a bilayer of H-WSeTe (Te-W-Se from the bottom) on H-WSeTe (Se-W-Te from the bottom) in AbA AbA stacking, sites lettered from the bottom, anions in capitals by HSE06-D3(BJ) on r2SCAN+rVV10 geometries (remark: not checked against measurements; sensitive to the layer spacing, which this method didn't relax) → E − E(AbA BcB) 158.24 meV per unit cell
Ti2AlN (P63/mmc), MAX-phase structure, in tension along [10-10], other stresses relaxed by DFT-r2SCAN → ε$_{trans}$ (⊥ load, ⊥ [$\bar{1}$2$\bar{1}$0]) at ε$_{axial}$ = +15% -3.9 %, ε$_{trans}$ (⊥ load, ⊥ [$\bar{1}$2$\bar{1}$0]) at ε$_{axial}$ = +17.5% -4.4 %, ε$_{trans}$ (⊥ load, ⊥ [$\bar{1}$2$\bar{1}$0]) at ε$_{axial}$ = +20% -5.0 %, ε$_{trans}$ (⊥ load, ⊥ [$\bar{1}$2$\bar{1}$0]) at ε$_{axial}$ = +22.5% -5.5 %, ε$_{trans}$ (⊥ load, ⊥ [$\bar{1}$2$\bar{1}$0]) at ε$_{axial}$ = +25% -6.0 %, ε$_{trans}$ (⊥ load, ⊥ [$\bar{1}$2$\bar{1}$0]) at ε$_{axial}$ = +27.5% -6.6 %
O$_{3}$ on GaAs(100)(2×2) terminated by As dimers carrying one H per dimer, coverage 0.78 per nm², reacted: split into O2 (on As and Ga) and O (on As and Ga), 1 O-O bond opened by rev-vdW-DF2//r2SCAN+rVV10 (remark: not checked against measurements; other products may be lower) → reactive chemisorption energy, gas-phase reference (negative = exothermic) -4.17 eV
a-In–Ga–Zn–O with cation ratio In:Ga:Zn = 5:1:3, O atom (bonded to 1 In and 2 Ga; 3.71 Å from the defect) at interstitial H (charge -1; as a hydroxyl; nearest metals Zn at 2.3 Å, Zn at 2.4 Å, In at 2.5 Å, Zn at 2.7 Å and Ga at 2.8 Å) by DFT-r2SCAN (remark: such values missed their lab check; a learned potential made the glass; the structure isn't a minimum in HSE06; it may ionize in a larger cell; metals trap two of the electrons, and in HSE06 such forms are almost never as stable as charge +1; includes a lasting rearrangement of the glass; the sign means little, as η is near 1) → ¹⁷O quadrupolar coupling constant C_Q 4.62 MHz, asymmetry η$_{Q}$ of the quadrupole coupling tensor 0.94
thermal atomic layer deposition of NiSi on NiSi(010) (Ni/Si-terminated, axes b < a < c), doses NiCl$_{2}$, SiHCl$_{3}$, H$_{2}$ in sequence, doses: 10 Pa for 2 s then 100 Pa for 10 s then 100 Pa for 10 s, with 5 s purges by a mean-field microkinetic model on optB88-vdW//rev-vdW-DF2 (worse than guessing on published processes) (remark: this model missed its lab check; growth may be false or begin too cold, as the functionals may put it too far downhill; growth from the precursor alone may be false; saturation is unsure, as dense layers rebuild the surface; self-limited growth, off the film's composition; the amount may depend on the film's assumed reach) → net areal density of Ni atoms added per cycle at 100 °C 8.7 atoms/nm², net areal density of Si atoms added per cycle at 100 °C 4.3 atoms/nm², net areal density of Ni atoms added per cycle at 200 °C 11 atoms/nm², net areal density of Si atoms added per cycle at 200 °C 5.4 atoms/nm², net areal density of Ni atoms added per cycle at 300 °C 20 atoms/nm², net areal density of Si atoms added per cycle at 300 °C 10 atoms/nm²
α-cristobalite SiO$_{2}$(101) slab terminated by 4.9 single Si–OH groups per nm² of surface, etch step H(g) → H (on the site's own Si), with the surface's Si-C parted (the first reaction of H• near the Si-O back bond of (*CH2)2(*O)SiF; CH2 in place of two of the site's O neighbours), 1.63 nm² slab model by r2SCAN+rVV10 → ZPE correction to E$_{a}$ (adsorbed state → TS) 0.09 eV, ΔE$_{ZPE}$ of the transition state vs. separated reactants 0.11 eV, zero-point energy correction to the adsorption energy prior to reaction 0.02 eV, ΔZPE of reaction, from isolated reactants to product 0.16 eV
gaseous GeH2Cl2, name: dichlorogermane by binary-encounter-Bethe (BEB) theory on G0W0 levels//ωB97X-D3(BJ) (remark: not checked against measurements) → electron impact energy at maximum σ$_{ion}$ 66 eV
monoclinic HfO2 (P21/c), La on Hf's site next to a vacancy of O, charge -1, on the O site with 3 Hf at 2.04 to 2.14 Å by DFT-r2SCAN (remark: the vacancy's electrons may be shared out unevenly) → atoms-in-molecules (AIM) charge of one oxygen atom 4.9 Å from the defect's center -1.29 e
ethanethiol on the clean Re(0001) surface, molecularly adsorbed at 0.95 per nm² by r2SCAN+rVV10 (remark: at best metastable, as a reacted form is lower in r2SCAN+rVV10) → net Bader charge of the adsorbate -0.11 e, change in surface work function due to the adsorbate -1.10 eV
lone Sc adatom on a suspended h-BN sheet, one layer thick, with a tetravacancy of one N and its three neighbours, its 6 edge atoms replaced by O by rev-vdW-DF2 on r2SCAN+rVV10 geometries (remark: not checked against measurements; leaving the opening costs more) → energy barrier for passing through the monolayer from the landing site 0.15 eV
amorphous GaZnO_x (Ga/Zn = 1/2), Zn atom (bonded to 5 O; 3.86 Å from the defect) at an O vacancy holding one H (charge -1; as H on metal; the missing O was bonded to 3 Ga; nearest metals Ga at 1.5 Å, Ga at 1.9 Å, Ga at 2.0 Å, Zn at 2.5 Å and Zn at 3.4 Å) by HSE06 on r2SCAN geometries (remark: such values missed their lab check; a learned potential made the glass; it may ionize in a larger cell; metals trap two of the electrons, and in HSE06 such forms are almost never as stable as charge +1) → nuclear quadrupole coupling constant C_Q of ⁶⁷Zn 11.8 MHz
SiMe3Cl adsorbed on bare anatase TiO2(001), coverage 0.78 per nm², intact by HSE06-D3//r2SCAN+rVV10 (remark: not checked against measurements; the real surface's reconstruction is left out; the surface is metastable, as it has a lower form; at best metastable, as a reacted form is lower in r2SCAN+rVV10) → E$_{slab}$+ads − E$_{slab}$ − E$_{ads}$,free -0.88 eV
silicon carbodiimide nitride (Aea2), Al replacing C by r2SCAN with HSE06 band edges (remark: the carriers may be the host's own; the host's gap may be too narrow; this method missed its lab check) → ε(0/1−) − E$_{v}$ 2.37 eV, E$_{c}$ − ε(0/1−) 3.41 eV
4H-carborundum, O at an interstitial site neighboring P replacing Si, 4H polytype, charge -1, Cs symmetry, local vibrational mode: the highest of 5, mostly of atoms other than the defect's O and P, in a phonon gap by DFT-r2SCAN → fractional contribution to the mode kinetic energy from a C neighbour 1.91 Å away from the P of the defect 0.60
single Ni atom inserted into an amorphous SiCN:H network with 39 at.% H, mean of per-cell minimum-energy sites by DFT-r2SCAN (remark: not checked against measurements; the glass is a bond-switching model) → ε(2+/1+) − E$_{v}$ 0.22 eV, ε(1+/0) − E$_{v}$ 1.01 eV
a-In–Ga–Zn–O with cation ratio In:Ga:Zn = 3:2:1, O atom (bonded to 2 In and 1 Ga; 3.09 Å from the defect) at an O vacancy holding one H (charge +1; as H on metal; the missing O was bonded to 2 In and 1 Ga; nearest metals In at 1.9 Å, In at 2.1 Å, Ga at 2.7 Å, Ga at 3.1 Å and Ga at 3.4 Å) by DFT-r2SCAN (remark: such values missed their lab check; a learned potential made the glass) → ¹⁷O quadrupolar coupling constant C_Q 4.78 MHz, asymmetry η$_{Q}$ of the quadrupole coupling tensor 0.35
aqueous-phase hydrolysis of the Si-O linkage by H$_{3}$O⁺ in the SiF$_{3}$-OSiH$_{3}$ cluster representing SiO$_{2}$, 4 added explicit waters, c(etchant) = 1 mol/L, along the associative path by LC-ωPBE-D3(BJ)/SMD//B3LYP-D4 (remark: this method missed its lab check; probably too high, as the hydronium must stay beside the bond) → Gibbs energy ΔG of the post-reactive complex relative to the reactants at infinite separation (25 °C) 47.1 kJ mol⁻¹
ferroelectric o-phase (Pca21) Hf$_{0.5}$Zr$_{0.5}$O$_{2}$ (001) layer between two grounded N-terminated TiN (111) contacts, 8 cation planes thick, ordered alloy, rock-salt TiN strained to fit the film, abrupt single-domain model, polarization counted from cubic fluorite, with 1 O added for each outermost cation at its top interface, polarized away from the top interface, at the interface that the polarization points away from by r2SCAN+rVV10 (remark: not checked against measurements; an electrode reconstructed) → out-of-plane separation Δz between the film's outermost cations and the electrode's terminating plane 3.78 angstrom, buckling of the interfacial electrode plane 1.13 angstrom, area-normalized Bader charge of the adjacent half-electrode 9.37 e/nm², average Bader charge per O atom in the film's outermost O layer -1.14 e, furthest extent of the film's oxygen beyond its last cation layer towards the electrode 4.13 angstrom
amorphous InZnO_x (In/Zn = 1/5), In atom (bonded to 5 O; 2.90 Å from the defect) at interstitial H (charge +1; as a hydroxyl; nearest metals Zn at 2.3 Å, Zn at 2.3 Å, Zn at 2.6 Å, Zn at 2.6 Å and Zn at 2.7 Å) by HSE06 on r2SCAN geometries (remark: such values missed their lab check, which had only other elements; a learned potential made the glass) → quadrupole coupling constant C_Q of ¹¹⁵In 201 MHz
polar orthorhombic (Pca21) Hf0.5Zr0.5O2 with Ta on 12.5% of the cation sites and N on 6.25% of the anion sites, stress-free, one quasi-random Hf14Zr14Ta4O60N4 cell, uniform polarization reversal through the tetragonal structure by DFT-PBEsol (remark: the same calculation in r2SCAN+rVV10 missed its lab check; the tetragonal structure is distorted; real films switch at far lower fields) → intrinsic E$_{c}$ from the steepest slope of the path (forward) 14.5 MV/cm, intrinsic coercive field for backward switching, from the steepest slope of the energy path 14.7 MV/cm
indium gallium zinc oxide (P2/m), N replacing O neighboring Li replacing Zn, cation-ordered structure, O site coordinated by 2 Ga + 2 Zn, average distance 2.03 Å, total magnetic moment 2 μB for q = +2 and 1 μB for q = +1, metastable configuration for q = +2 by DFT-r2SCAN (remark: one charge is never the lowest (negative U); one charge would lose its carrier to a band; this method missed its lab check) → ε(2+/1+) − E$_{v}$ -0.06 eV, E$_{c}$ − ε(2+/1+) 1.85 eV
diamond cubic Si (Fd-3m), Sb on Si's site next to interstitial N, in its lowest form at each charge by DFT-r2SCAN → algebraically smallest eigenvalue of P$_{ij}$, the elastic dipole tensor, in the +2 charge state with E$_{F}$ at the valence-band edge (positive if the crystal expands) 0.2 eV, intermediate principal value of the elastic dipole tensor (positive = expansive) for charge state +2, Fermi level at the VBM 13.3 eV, maximum eigenvalue of the elastic dipole tensor P$_{ij}$ for q = +2 and E$_{F}$ = E$_{VBM}$ (positive = expansive) 21.1 eV
titanium monosilicide (Pnma) by PBEsol on r2SCAN geometries → formation energy from the elements -0.8 eV atom⁻¹ [lab value: TiSi (orthorhombic, Pnma): formation enthalpy -39.2 kcal/mol]
bare Rh(111) surface, O atom (bonded to Mo) of intact adsorbed MoOCl4, adsorbate coverage of 1.01 per nm² by r2SCAN ΔSCF on r2SCAN+rVV10 geometries (remark: not checked against measurements; at best metastable, as a reacted form is lower) → O 1s BE shift, initial-state part (adsorbate-free surface WF added, reference: O bonded to Mo in gas-phase MoOCl$_{4}$) -1.32 eV